Calculated properties

At the r2SCAN level, uranium iridium carbide (U₂IrC₂) (space group I4/mmm, tetragonal) shows a principal EFG component V_zz at the Ir site of -55.1 ×10²¹ V/m², an Ir-site field-gradient asymmetry parameter of 0.00, an absolute value of eQV_zz/h at the iridium nucleus of 1087 MHz, a highest Ir NQR frequency of 543 MHz and a principal EFG component V_zz at the C site of 0.19 ×10²¹ V/m².
At the HSE06 + SOC level, Sr₃GeO (space group Pnma, orthorhombic) shows an intrinsic electron or hole concentration at 300 K of 5.8e+12 cm⁻³.
According to r2SCAN, intermetallic MnFe₂Al₃ (space group Pmmm, orthorhombic) has a heat of formation of -0.27 eV/atom.
According to r2SCAN+rVV10, SnSb (space group Cmcm) has a fraction of daylight transmitted by a 10-nm-thick film of 12 %.
At the r2SCAN level, intermetallic V₂RuIr (space group Amm2, orthorhombic) shows an absolute value of eQV_zz/h at the iridium nucleus of 80.6 MHz and a highest Ir NQR frequency of 46.1 MHz.
At the r2SCAN+rVV10 level, rubidium samarium uranium sulfide (Rb₃Sm₃US₈) (space group R3̄m, rhombohedral) (remark: 4f levels left out) shows a SOC-corrected formation energy of -2.074 eV/atom.
At the r2SCAN+rVV10 level, cobalt platinum telluride (Co₂PtTe₆) (space group P3̄1m, trigonal) shows a principal EFG component V_zz at the Pt site of 5.18 ×10²¹ V/m² and a Pt-site field-gradient asymmetry parameter of 0.00.
At the r2SCAN level, cesium bismuth fluoride (Cs₂BiF₆) (space group Fm3̄m, cubic) shows a total magnetic moment per atom of 0.00 Bohr magnetons per atom.
According to r2SCAN, Cu₂HgSiTe₂S₂ (space group C2, monoclinic) has a Si rms displacement from equilibrium along a, ⟨u_a²⟩^(1/2), at 298 K of 0.090 Å, an rms displacement of Si along the b axis at 298 K of 0.092 Å, a 298 K rms displacement ⟨u_c²⟩^(1/2) of silicon atoms of 0.093 Å, a Te rms displacement from equilibrium along a, ⟨u_a²⟩^(1/2), at 298 K of 0.105 Å, an rms displacement of Te along the b axis at 298 K of 0.100 Å and a 298 K rms displacement ⟨u_c²⟩^(1/2) of tellurium atoms of 0.101 Å.
At the HSE06 + SOC level, copper gold selenide (CuAuSe₄) (space group P2₁/m, monoclinic) shows an intrinsic S at T = 900 K along the principal axis with the smallest σ of 34 uV/K.
According to r2SCAN, the 197Au Mössbauer spectrum of intermetallic La₅Au₂Zn (space group I4/mcm, tetragonal) has a quadrupole splitting ΔE_Q of Au of 1.15 mm/s, a principal EFG component V_zz at the Au site of 10.0 ×10²¹ V/m² and an Au-site field-gradient asymmetry parameter of 0.73.
At the HSE06 + SOC level, electrons as charge carriers in Ba₂Zn₂Sb₂O (space group P6₃/mmc, hexagonal) shows a highest power factor normalised by the relaxation time at 300 K of 12 ×10¹⁰ W/(m K² s), a highest power factor normalised by the relaxation time at 600 K of 31 ×10¹⁰ W/(m K² s) and a highest power factor normalised by the relaxation time at 900 K of 55 ×10¹⁰ W/(m K² s).